| crystal | case | method | remark | relative energy (wurtzite phase = 0) [meV per formula unit] |
|---|---|---|---|---|
| sphalerite-type ZnO with Co occupying 4.17% of the cation sublattice | cell and ions relaxed to zero stress, single Zn46Co2O48 SQS cell | PBEsol | not checked against measurements; a structure has almost no gap, so the k-mesh may be too coarse | 11.8 |
| layered hexagonal (held flat) GaN with Zn on 12.5% of the cation sites and W on 4.17% of the cation sites | stress-free, one quasi-random Ga40Zn6W2N48 cell | HSE06 on r2SCAN+rVV10 geometries | not checked against measurements | 370.2 |
| rocksalt-structured AlN with 8.33% of its cation sites taken by Mg and 4.17% by V | cell and ions relaxed to zero stress, single Al42Mg4V2N48 SQS cell | LDA | the same calculation in r2SCAN+rVV10 missed its lab check | 156.0 |
| rs-Al0.75Sc0.25N doped with 8.33 cation% Ti and 8.33 anion% C | cell and ions relaxed to zero stress, single Al32Sc12Ti4C4N44 SQS cell | LDA | the same calculation in r2SCAN+rVV10 missed its lab check | 12.2 |
| Ca+Ti co-substituted Al0.67Sc0.33N in the zinc blende structure (cation site fractions: Ca 2.08%, Ti 2.08%) | cell and ions relaxed to zero stress, single Al30Sc16TiCaN48 SQS cell | LDA | not checked against measurements | 119.7 |
| Al0.67Sc0.33N, layered hexagonal, buckling suppressed by constraint, cation-site dopants Zn (2.08%) and Si (2.08%) | cell and ions relaxed to zero stress, single Al30Sc16SiZnN48 SQS cell | LDA | not checked against measurements | 36.3 |
| zinc blende AlN with Mg on 25% of the cation sites and Zr on 25% of the cation sites | stress-free, one quasi-random Al24Mg12Zr12N48 cell | r²SCAN | not checked against measurements | 34.1 |
| Be+Ge co-substituted AlN in the zinc blende structure (cation site fractions: Be 4.17%, Ge 4.17%) | cell and ions relaxed to zero stress, single Al44Be2Ge2N48 SQS cell | PBEsol | not checked against measurements | 48.7 |
| rock salt GaN with Ca on 4.17% of the cation sites and Ge on 4.17% of the cation sites | stress-free, one quasi-random Ga44Ca2Ge2N48 cell | PBEsol | the same calculation in r2SCAN+rVV10 missed its lab check | 774.1 |
| sphalerite-type BeO with Mg occupying 8.33% of the cation sublattice | cell and ions relaxed to zero stress, single Be44Mg4O48 SQS cell | PBEsol | not checked against measurements | 20.9 |
| AlN, layered hexagonal, buckling suppressed by constraint, cation-site dopants Be (25%) and Sn (25%) | cell and ions relaxed to zero stress, single Al24Be12Sn12N48 SQS cell | r2SCAN+rVV10 | not checked against measurements | 300.3 |
| layered hexagonal (held flat) Zn0.67Mg0.33O with La on 8.33% of the cation sites and compensating vacancies on 4.17% of the cation sites | stress-free, one quasi-random Zn26Mg16La4O48 cell | r²SCAN | not checked against measurements | 80.2 |
| layered hexagonal (held flat) Zn0.67Mg0.33O with Se on 4.17% of the anion sites | stress-free, one quasi-random Zn32Mg16O46Se2 cell | LDA | not checked against measurements | 82.8 |
| ZnO, layered hexagonal, buckling suppressed by constraint, cation-site dopants Li (4.17%) and Al (4.17%) | cell and ions relaxed to zero stress, single Zn44Li2Al2O48 SQS cell | HSE06 on r2SCAN+rVV10 geometries | not checked against measurements | 118.7 |
| sphalerite-type ZnO with Mn occupying 25% of the cation sublattice | cell and ions relaxed to zero stress, single Zn36Mn12O48 SQS cell | LDA | not checked against measurements; an electronic state is unsure; a structure has almost no gap, so the k-mesh may be too coarse | 8.3 |
| zinc blende Zn0.67Mg0.33O doped with Sc on 8.33% of cation sites, charge-compensated by cation vacancies on 4.17% of cation sites | cell and ions relaxed to zero stress, single Zn26Mg16Sc4O48 SQS cell | HSE06 on r2SCAN+rVV10 geometries | not checked against measurements | 58.6 |
| layered hexagonal BeO doped with 25 cat% Zn, held flat | cell and ions relaxed to zero stress, single Be36Zn12O48 SQS cell | HSE06 on r2SCAN+rVV10 geometries | not checked against measurements | 237.7 |
| sphalerite-type BeO with Zn occupying 4.17% of the cation sublattice | cell and ions relaxed to zero stress, single Be46Zn2O48 SQS cell | r²SCAN | not checked against measurements | 13.3 |
| AlN, layered hexagonal, buckling suppressed by constraint, cation-site dopants Be (12.5%) and Zr (12.5%) | cell and ions relaxed to zero stress, single Al36Be6Zr6N48 SQS cell | r²SCAN | not checked against measurements | 180.2 |
| rock salt GaN with As on 2.08% of the anion sites | stress-free, Ga48N47As cell | r2SCAN+rVV10 | this method missed its lab check | 920.3 |
| Mg+Ge co-substituted GaN in the zinc blende structure (cation site fractions: Mg 12.5%, Ge 12.5%) | cell and ions relaxed to zero stress, single Ga36Mg6Ge6N48 SQS cell | PBEsol | not checked against measurements | -11.2 |
| cubic rocksalt (B1) ZnO doped with scandium on 12.5% of the cation sites, charge-balanced by vacancies on 6.25% of the cation sites | cell and ions relaxed to zero stress, single Zn39Sc6O48 SQS cell | HSE06 on r2SCAN+rVV10 geometries | the same calculation in r2SCAN+rVV10 missed its lab check | 107.7 |
| zinc blende AlN with Li on 12.5% of the cation sites and Ta on 12.5% of the cation sites | stress-free, one quasi-random Al36Li6Ta6N48 cell | PBEsol | not checked against measurements | -7.2 |
| lithium-substituted zincblende ZnO with a cation-site dopant fraction of 4.17% balanced by vacancies at 2.08% of the oxygen positions | cell and ions relaxed to zero stress, single Zn46Li2O47 SQS cell | PBEsol | not checked against measurements | 14.1 |
| sphalerite-type Zn0.67Mg0.33O with Ca occupying 8.33% of the cation sublattice | cell and ions relaxed to zero stress, single Zn28Mg16Ca4O48 SQS cell | PBEsol | not checked against measurements | 27.5 |
| rocksalt-structured AlN with 16.7% of its cation sites taken by Li and 16.7% by Ta | cell and ions relaxed to zero stress, single Al32Li8Ta8N48 SQS cell | HSE06 on r2SCAN+rVV10 geometries | the same calculation in r2SCAN+rVV10 missed its lab check | -15.8 |
| Sr+Ge co-substituted AlN in the zinc blende structure (cation site fractions: Sr 8.33%, Ge 8.33%) | cell and ions relaxed to zero stress, single Al40Sr4Ge4N48 SQS cell | PBEsol | not checked against measurements | 26.5 |
| cubic rocksalt (B1) ZnO doped with scandium on 8.33% of the cation sites, charge-balanced by vacancies on 4.17% of the cation sites | cell and ions relaxed to zero stress, single Zn42Sc4O48 SQS cell | r2SCAN+rVV10 | this method missed its lab check | 56.7 |
| rocksalt-structured Al0.75Sc0.25N with 8.33% of its cation sites taken by Mg and 8.33% by Ti | cell and ions relaxed to zero stress, single Al28Sc12Ti4Mg4N48 SQS cell | HSE06 on r2SCAN+rVV10 geometries | the same calculation in r2SCAN+rVV10 missed its lab check | 66.8 |
| GaN, layered hexagonal, buckling suppressed by constraint, cation-site dopants Be (8.33%) and Ti (8.33%) | cell and ions relaxed to zero stress, single Ga40Be4Ti4N48 SQS cell | LDA | not checked against measurements | 365.6 |
| Zn+Ge co-substituted GaN in the zinc blende structure (cation site fractions: Zn 12.5%, Ge 12.5%) | cell and ions relaxed to zero stress, single Ga36Zn6Ge6N48 SQS cell | LDA | not checked against measurements | -23.2 |
| AlN, layered hexagonal, buckling suppressed by constraint, cation-site dopants In (4.17%) and Gd (4.17%) | cell and ions relaxed to zero stress, single Al44In2Gd2N48 SQS cell | LDA | not checked against measurements | 210.1 |